Calculated properties

| Formula | Space group | Method | Result |
|---|---|---|---|
| (NH4)2Ni(H2P2O7)2·2H2O | P-1 | r2SCAN+U+rVV10 | electron effective mass at 4° from the a axis 17 mₑ |
| PuBa2RbBr8 | Pmmm | r2SCAN+rVV10 | electron effective mass along [100] 17 mₑ |
| AlMn2YSr2O7 | Ima2 | r2SCAN+U | electron effective mass along the c axis 0.51 mₑ; electron mass parallel to the b-axis 0.54 mₑ; electron effective mass along [100] 0.85 mₑ |
| C13H16O | Cc | r2SCAN+rVV10 | electron effective mass along the c axis 1.1 mₑ; electron effective mass m* parallel to the reciprocal axis a* 4.0 mₑ |
| C14H13BClF2N3O | P-1 | r2SCAN+rVV10 | electron effective mass at 7° from [011] 1.3 mₑ; electron effective mass at 6° from the a axis 11 mₑ; electron effective mass at 12° from [01−1] 19 mₑ |
| C13H13FN2O3 | P-1 | r2SCAN+rVV10 | electron effective mass at 2° from [1−10] 14 mₑ |
| Na2Al2Si3O10·2H2O | Fdd2 | DFT-r2SCAN | electron effective mass along the c axis 0.52 mₑ; electron effective mass along [100] 0.53 mₑ; electron mass parallel to the b-axis 0.53 mₑ |
| C15H15NO4S | P-1 | r2SCAN+rVV10 | electron effective mass at 21° from [101] 5.4 mₑ; m_e* at 17° from b 13 mₑ |
| ZnLuCsS3 | Cmcm | r2SCAN+rVV10 | electron effective mass along [100] 0.26 mₑ; electron effective mass along the c axis 1.4 mₑ; electron mass parallel to the b-axis 1.7 mₑ |
| C5H12N8O8 | I-4 | r2SCAN+rVV10 | effective mass of electrons in the (001) plane 3.4 mₑ; electron effective mass along the c axis 4.0 mₑ |
| K2H2P2O6·2H2O | P21/c | DFT-r2SCAN | electron effective mass at 15° from [10−1] 0.81 mₑ; electron mass parallel to the b-axis 0.96 mₑ; electron effective mass at 25° from [101] 1.5 mₑ |
| n = 2 Ruddlesden–Popper Hf2Ba3S7 | - | r2SCAN+rVV10 | effective mass of electrons in the (001) plane 0.19 mₑ |
| rubidium arsenide | P63/mmc | r2SCAN+rVV10 | effective mass of electrons in the (001) plane 0.18 mₑ; electron effective mass along the c axis 0.11 mₑ |
| Na2CaNpTe4 | P2/m | r2SCAN+rVV10 | electron effective mass at 15° from the a axis 2.0 mₑ; electron mass parallel to the b-axis 3.2 mₑ; effective electron mass at 15° to the ab-plane normal 4.2 mₑ |
| Tl3LiCl6 | P21/c | r2SCAN+rVV10 | effective electron mass at 11° to the ab-plane normal 0.94 mₑ; electron mass parallel to the b-axis 0.96 mₑ; electron effective mass at 11° from the a axis 1.2 mₑ |
| CsK4GaO4 | Pbca | DFT-r2SCAN | electron effective mass along [100] 0.41 mₑ; electron effective mass along the c axis 0.43 mₑ; electron mass parallel to the b-axis 0.45 mₑ |
| Cu2ZrTeSeS | C2/m | DFT-r2SCAN | electron mass parallel to the b-axis 0.19 mₑ; effective electron mass at 29° to the ab-plane normal 0.64 mₑ; electron effective mass at 11° from [10−1] 2.4 mₑ |
| OsTlCl5 | P-1 | r2SCAN+rVV10 | electron effective mass at 14° from [10−1] 1.9 mₑ; m_e* at 14° from b 2.3 mₑ; electron effective mass at 22° from [1−11] 28 mₑ |
| PtFePbO6 | P-3 | DFT-r2SCAN | effective mass of electrons in the (001) plane 0.80 mₑ; electron effective mass along the c axis 0.51 mₑ |
| LaHS | P63/mmc | DFT-r2SCAN | effective mass of electrons in the (001) plane 0.49 mₑ; electron effective mass along the c axis 0.46 mₑ |
| TiCr3La3BaO12 | P2/c | r2SCAN+U | electron effective mass along the c axis 1.3 mₑ |
| Rb2CaBrCl3 | Immm | r2SCAN+rVV10 | electron mass parallel to the b-axis 0.45 mₑ; electron effective mass along [100] 0.45 mₑ; electron effective mass along the c axis 0.47 mₑ |
| ZnTm2BaO5 | Pnma | DFT-r2SCAN | electron mass parallel to the b-axis 0.65 mₑ; electron effective mass along the c axis 0.88 mₑ; electron effective mass along [100] 1.3 mₑ |
| ABW-type AlRbSiO4 | - | DFT-r2SCAN | electron mass parallel to the b-axis 0.46 mₑ; electron effective mass along the c axis 0.47 mₑ; electron effective mass along [100] 0.48 mₑ |
| TiNaIO6 | P-31c | DFT-r2SCAN | effective mass of electrons in the (001) plane 0.77 mₑ; electron effective mass along the c axis 9.9 mₑ |
| Pa2O2Cl5 | Cmmm | r2SCAN+rVV10 | electron mass parallel to the b-axis 8.2 mₑ; electron effective mass along [100] 21 mₑ |
| AcNbON2 | P4mm | DFT-r2SCAN | effective mass of electrons in the (001) plane 0.13 mₑ; electron effective mass along the c axis 5.8 mₑ |
| MgMn5O9F | P1 | r2SCAN+U | electron effective mass at 18° from the a axis 1.6 mₑ; electron effective mass at 14° from [10−1] 2.4 mₑ; effective mass of electrons (15° from the normal to the a–c plane) 3.6 mₑ |
| Ga2Mg3Se6 | R3 | r2SCAN+rVV10 | effective mass of electrons in the (001) plane 0.26 mₑ; electron effective mass along the c axis 0.29 mₑ |
| OsLi3H7 | Cm | DFT-r2SCAN | electron mass parallel to the b-axis 0.76 mₑ; electron effective mass at 5° from [10−1] 3.3 mₑ; electron effective mass at 18° from [101] 4.8 mₑ |
| V2NbRbO8 | Pnma | DFT-r2SCAN | electron mass parallel to the b-axis 1.3 mₑ; electron effective mass along the c axis 3.2 mₑ; electron effective mass along [100] 17 mₑ |
| strontium magnesium disilicate | P21/c | DFT-r2SCAN | electron effective mass at 12° from [101] 0.44 mₑ; electron mass parallel to the b-axis 0.45 mₑ; electron effective mass at 7° from [10−1] 0.48 mₑ |